Calculated properties

When Ba₃SrI₈ (Pm) is calculated with diffusion Monte Carlo on cohesion (with LDA's fixed nodes), the cohesive energy E_coh from diffusion quantum Monte Carlo is 3.67 eV/atom.

We ran r²SCAN on Mn₂FeB₂ (P4/mbm) and found that its density is 6.96 g/cm³, its ΔE vs. competing phases is 35 meV/atom, its cohesive energy is 5.03 eV/atom and its density of states at the Fermi energy is 0.52 per eV per atom.

We ran DD-r²SCANH with spin-orbit coupling on Cd₂SnSiP₄ (I4̄) and found that its calculated VBM–CBM gap is 2.12 eV.

When LiSr₂Bi₂O₆ (P2₁) is calculated with r²SCAN, the volume is 15.3 Å³/atom.

When AlSnO3 (P-31m) is calculated with r²SCAN, the modulus of rigidity (G) is 50 GPa and the modulus of elasticity is 131 GPa.

When Mn₂Sn₃O₈ (P6₃mc) is calculated with r²SCAN+U, the enthalpy of formation is -1.93 eV/atom.

When a K₃HP₂O₆F₂(110) slab (Cc) is calculated with r²SCAN, the E_surf is 0.29 J m⁻².

When an YMoC₂(101) slab (Pnma) is calculated with r²SCAN, the work function Φ is 2.64 eV.

When Ba₃Zr₂O₇ (I4/mmm) is calculated with HSE06, the E (HSE06) is 182 GPa, the modulus of rigidity (G) is 72 GPa, the K_0 is 130 GPa, the lowest shear modulus over all planes and directions is 57.8 GPa and the κ_min is 1.135 W/mK.

When Fe₃Ir₂ (C2/m) is calculated with r²SCAN, the incompressibility is 223 GPa.

We ran r²SCAN on Nb₃Si₂ (P4/mbm) and found that its density is 7.01 g/cm³, its ΔE vs. competing phases is 16 meV/atom, its cohesive energy is 6.43 eV/atom and its density of states at the Fermi energy is 0.66 per eV per atom.

We ran r²SCAN on Ti₄PdCu (Cmmm) and found that its incompressibility is 142 GPa.

When struvite-type TlMgPO₄·6H₂O is calculated with r²SCAN+rVV10, the density is 3.12 g/cm³, the ΔE vs. competing phases is -4 meV/atom and the cohesive energy is 4.04 eV/atom.

We ran PBEsol+DMFT at 600 K with a fixed double counting on PdPt₂Zn₈ (Immm) and found that its magnetic-ion contribution to the states at the poorer edge of the DMFT gap (0 if there is no gap or a wide band sets it) is 0.00 %.

We ran r²SCAN on Li₆OsN₄ (P4₂/nmc) and found that its modulus of rigidity (G) is 66 GPa and its modulus of elasticity is 159 GPa.

We ran r²SCAN on Ag₂Ga₂TeS₃ (C2) and found that its volume is 23.6 Å³/atom.